[DFT (LDA)] Na2GeBr2Cl2 (space group Cmmm) (remark: doubtful: the cell and its end members may not have kept one structure): energy relative to the composition-weighted average of Na2GeBr4 and Na2GeCl4 in their Cmmm forms = -12.53 meV atom⁻¹